Crystal, Symmetry, Theory, Density [g/cm³], Energy above competing phases [meV/atom], Cohesive energy [eV/atom], States at Fermi level [per eV per atom]
YMn6Ge6, P6/mmm, DFT (r2SCAN), 7.49, 36, 3.88, 0.26